DFT results

- amorphous SiO₂ with 4.1 OH/nm², reaction O-[C5H13O2Si]* + MoO2Cl2 → O-MoOCl2(O[C5H13O2Si])* at a full inhibitor layer of trimethoxy(propyl)silane (bound by Si(nPr)(OMe)3 + H* → SiC5H13O2* + CH4O; 2.8 per nm²), 1.45 nm² cell: rev-vdW-DF2//r2SCAN+rVV10 (remark: not checked against measurements; one patch of a glass that a learned potential made; the slab has a lower form) ETS relative to the separated reactants 0.94 eV, energy barrier with respect to the adsorbed state 1.27 eV, energy change of reaction from isolated reactants to adsorbed products -0.12 eV
- amorphous Ta₂O₅ with 4.7 OH/nm², reaction O-H* + HfCpCl3 → O-Hf(C5H5)Cl2* + HCl (HfCpCl3 = trichloro(cyclopentadienyl)hafnium), 1.27 nm² cell: HSE06-D3(BJ)//r2SCAN+rVV10 (remark: r2SCAN+rVV10 missed its lab check on barriers; one patch of a glass that a learned potential made; other bonds change too; the slab has a lower form) ETS relative to the separated reactants -1.27 eV
- clean (0001) surface of ruthenium, reaction AlMe2(OiPr) → AlMe(OiPr)* + Me* (AlMe2(OiPr) = isopropoxodimethylaluminium) at a full inhibitor layer of acetylacetone (enol) (bound by Hacac → C5H7O2* + ½ H2; 2.5 per nm²), 1.57 nm² cell: optB88-vdW//r2SCAN+rVV10 (remark: not checked against measurements; the inhibitors move aside, over an unknown barrier) ETS relative to the separated reactants -0.47 eV, energy barrier with respect to the adsorbed state 0.98 eV, energy change of reaction from isolated reactants to adsorbed products -0.99 eV
- clean (110) surface of tungsten, reaction HfCp2Me2 → Hf(C5H5)2Me* + Me* (HfCp2Me2 = bis(cyclopentadienyl)dimethylhafnium) at a full inhibitor layer of bis(dimethylamino)dimethylsilane (bound by SiMe2(NMe2)2 → SiC4H12N* + C2H6N*; 1.3 per nm²), 1.48 nm² cell: optB88-vdW//r2SCAN+rVV10 (remark: not checked against measurements; an unconfirmed saddle; the inhibitors move aside, over an unknown barrier) ETS relative to the separated reactants 1.52 eV, energy barrier with respect to the adsorbed state 2.41 eV, TS energy on the inhibited surface relative to that on the uninhibited surface, each at its best site 3.08 eV
- amorphous Al₂O₃ with 7.2 OH/nm², reaction O-H* + WF6 → O-WF5* + HF at a full inhibitor layer of aniline (bound by aniline + OH* → C6H6N* + H2O; 4.5 per nm²), less one molecule per cell,, 1.11 nm² cell: r2SCAN+rVV10 (remark: not checked against measurements; from a constrained structure, not a true saddle; one patch of a glass that a learned potential made; the slab has a lower form; the true top may be higher) ETS relative to the separated reactants 0.78 eV, energy barrier with respect to the adsorbed state 1.69 eV, TS energy on the inhibited surface relative to that on the uninhibited surface, each at its best site 1.50 eV
- P2O5-SiO2 glass with an atomic ratio Si:P of 8:1 (model composition Si₃₂P₄O₇₄), reaction Si-O + H2 → Si-H + H-O of one molecule with one Si-O bond, at one 1.63 Å bond picked for a low transition state, with the attacked Si bonded to 4 O, and the leaving O to 2 Si at an angle of 132° to the bond: rev-vdW-DF2 on r2SCAN+rVV10 geometries (remark: barely checked against measurements; the glass is a bond-switching model; probably about 0.2 eV too low, to judge by coupled cluster on molecules) energy of the activated complex relative to the free gas and the bare glass 2.08 eV, energy barrier relative to the most stable pre-reaction complex at the bond 2.21 eV
- pristine amorphous HfO₂, reaction HfCl4 → HfCl3* + Cl*, 1.19 nm² cell: rev-vdW-DF2//r2SCAN+rVV10 (remark: r2SCAN+rVV10 missed its lab check on barriers; an unconfirmed saddle; one patch of a glass that a learned potential made; other bonds change too) ETS relative to the separated reactants -3.15 eV
- w-CoO(0001) with a bridging OH density of 5.7 × 10¹⁴ cm⁻² (Co native oxide model), reaction [C2H3O2]* + MoO2Cl2 → Cl* + [C2H3O2]MoO2Cl* at a full inhibitor layer of acetic acid (bound by AcOH + OH* → C2H3O2* + H2O; 5.7 per nm²), less one molecule per cell,, 1.40 nm² cell: rev-vdW-DF2//r2SCAN+rVV10 (remark: not checked against measurements; from a constrained structure, not a true saddle; this method nearly closes the oxide's gap) ETS relative to the separated reactants -0.12 eV, energy barrier with respect to the adsorbed state 1.50 eV
- clean (0001) surface of cobalt, reaction CoCp2 → C10H9Co* + H* (by C-H scission; CoCp2 = bis(cyclopentadienyl)cobalt) at a full inhibitor layer of acetylacetone (enol) (bound by Hacac → C5H7O2* + ½ H2; 2.7 per nm²), less one molecule per cell,, 1.47 nm² cell: rev-vdW-DF2//r2SCAN+rVV10 (remark: not checked against measurements; its electronic state is in doubt) ETS relative to the separated reactants -0.67 eV, energy barrier with respect to the adsorbed state 0.52 eV, TS energy on the inhibited surface relative to that on the uninhibited surface, each at its best site 0.38 eV, energy change of reaction from isolated reactants to adsorbed products -1.28 eV
- a-SiCN:H with 39 at.% H (modeled as Si₃₆N₂₂C₂₈H₅₄), reaction Si-N + NH3 → Si-NH2 + H-N of one molecule with one Si-N bond, at one 1.72 Å bond picked as typical, with the attacked Si bonded to 2 N and 2 C, and the leaving N to 3 Si at angles of 113° and 121° to the bond: PBE0-D3(BJ) on r2SCAN+rVV10 geometries (remark: barely checked against measurements; the glass is a bond-switching model; probably about 0.2 eV too low, to judge by coupled cluster on molecules; the attacked bond doesn't fully break; a higher saddle may lie on the way) energy of the activated complex relative to the free gas and the bare glass 2.17 eV, energy barrier relative to the most stable pre-reaction complex at the bond 2.58 eV
- bare TiN(100), reaction Mo(PhEt)2 → C16H19Mo* + H* (by C-H scission, on the surface's metal atoms; Mo(PhEt)2 = bis(ethylbenzene)molybdenum) at a full inhibitor layer of bis(dimethylamino)dimethylsilane (bound by SiMe2(NMe2)2 → SiC4H12N* + C2H6N*; 1.1 per nm²), less one molecule per cell,, 1.78 nm² cell: optB88-vdW//r2SCAN+rVV10 (remark: not checked against measurements; a structure isn't fully relaxed; from a constrained structure, not a true saddle) ETS relative to the separated reactants 0.03 eV, TS energy on the inhibited surface relative to that on the uninhibited surface, each at its best site 0.13 eV
- clean (111) surface of copper, reaction HfCp(NMe2)3 → Hf(C5H5)(NMe2)2* + NMe2* (HfCp(NMe2)3 = (cyclopentadienyl)tris(dimethylamido)hafnium) at a full inhibitor layer of HCOOH (bound by HCOOH → CHO2* + ½ H2; 6.7 per nm²), 1.48 nm² cell: r2SCAN+rVV10 (remark: not checked against measurements; a lower path may exist; a surface atom is drawn up, over an unknown barrier; from a constrained structure, not a true saddle; the inhibitors move aside, over an unknown barrier) ETS relative to the separated reactants 1.38 eV, energy barrier with respect to the adsorbed state 2.33 eV, TS energy on the inhibited surface relative to that on the uninhibited surface, each at its best site 2.15 eV
- mono-H-terminated Si(111), one H per top-layer Si, etch step (*Si)GeBr3 + H(g) → *Si• + GeHBr3(g) (H• breaking the last Ge-Si back bond, from the Ge side), 1.15 nm² cell: HSE06-D3(BJ)//r2SCAN+rVV10 with a CCSD(T) cluster correction (remark: this method missed its lab check on barriers; semilocal DFT tends to lower or remove radicals' barriers; the saddle covers only a later part of the step) transition state energy with respect to the separated reactants 0.18 eV
- vitreous AlN, reaction Al-N + H2 → Al-H + H-N of one molecule with one Al-N bond, at one 1.97 Å bond picked as typical, with the attacked Al bonded to 4 N, and the leaving N to 4 Al at angles of 89°, 107° and 112° to the bond: r2SCAN+rVV10 (remark: barely checked against measurements; a learned potential made the glass; other bonds change too; probably about 0.2 eV too low, to judge by coupled cluster on molecules; the search is unsure in glasses with a metal; leaves out any barrier to the bond's final parting) energy of the activated complex relative to the free gas and the bare glass 2.47 eV, energy barrier relative to the most stable pre-reaction complex at the bond 1.19 eV
- vitreous La₂Si₂O₇, reaction La-O + H2O → La-OH + H-O of one molecule with one La-O bond, at one 2.75 Å bond picked for a low transition state, with the attacked La bonded to 8 O, and the leaving O to 1 Si and 2 La at angles of 92° and 98° to the bond: rev-vdW-DF2 on r2SCAN+rVV10 geometries (remark: barely checked against measurements; a learned potential made the glass; other bonds change too; probably about 0.2 eV too low, to judge by coupled cluster on molecules; the search is unsure in glasses with a metal; the attacked bond doesn't fully break; the product is barely a minimum) energy of the activated complex relative to the free gas and the bare glass -0.60 eV, energy barrier relative to the most stable pre-reaction complex at the bond 0.14 eV
- a-BN (sp²), reaction B-N + H2 → B-H + H-N of one molecule with one B-N bond, at one 1.44 Å bond picked as typical, with the attacked B bonded to 3 N, and the leaving N to 3 B at angles of 110° and 119° to the bond: r2SCAN on r2SCAN+rVV10 geometries (remark: barely checked against measurements; the glass is a bond-switching model; other bonds change too; probably about 0.2 eV too low, to judge by coupled cluster on molecules) energy of the activated complex relative to the free gas and the bare glass 2.05 eV, energy barrier relative to the most stable pre-reaction complex at the bond 2.00 eV
- a-Si₃N₄ with 4.3 NH₂/nm² and 4.3 NH/nm², reaction [C2H3O2]* + TiCl4 → Cl* + [C2H3O2]TiCl3 at a full inhibitor layer of acetic acid (bound by AcOH + NH2* → C2H3O2* + NH3; 4.3 per nm²), less one molecule per cell,, 1.16 nm² cell: rev-vdW-DF2//r2SCAN+rVV10 (remark: not checked against measurements; its edge-sharing tetrahedra may be unusually reactive; one patch of a glass that a learned potential made; the slab has a lower form) ETS relative to the separated reactants 0.89 eV, energy barrier with respect to the adsorbed state 2.03 eV, energy change of reaction from isolated reactants to adsorbed products -0.35 eV, net reaction energy with reactants and products at infinite separation 0.20 eV
- Cu2O(100) with 5.6 bridging OH per nm² (a model of copper's native oxide), reaction [C2H3O2]* + Ru(tmm)(CO)3 → [C2H3O2]Ru(tmm)(CO)2* + CO (Ru(tmm)(CO)3 = tricarbonyl(trimethylenemethane)ruthenium) at a full inhibitor layer of acetic acid (bound by AcOH + OH* → C2H3O2* + H2O; 5.6 per nm²), 1.43 nm² cell: r2SCAN+rVV10 (remark: not checked against measurements; an unconfirmed saddle) ETS relative to the separated reactants 1.51 eV, energy barrier with respect to the adsorbed state 1.98 eV
- clean (110) surface of molybdenum, reaction MoO2Cl2 → MoOCl* + O* + Cl* (in which further bonds part too), 1.12 nm² cell: optB88-vdW//r2SCAN+rVV10 (remark: r2SCAN+rVV10 missed its lab check on barriers; a higher saddle may lie on the way; a lower path may exist; a structure isn't fully relaxed; other bonds change too) ETS relative to the separated reactants -4.63 eV, max ΔE‡ from a minimum on the path 0.09 eV
- amorphous SiOCN network in which 11% of the atoms are hydrogen (simulation cell Si₄₀O₄₀N₁₈C₁₀H₁₄), reaction Si-N + H2 → Si-H + H-N of one molecule with one Si-N bond, mean over 3 typical bonds: r2SCAN on r2SCAN+rVV10 geometries (remark: barely checked against measurements; the glass is a bond-switching model; probably about 0.2 eV too low, to judge by coupled cluster on molecules; at some sites the attacked bond doesn't fully break; at some sites a higher saddle may lie on the way) energy of the activated complex relative to the free gas and the bare glass 2.72 eV, energy barrier relative to the most stable pre-reaction complex at the bond 1.72 eV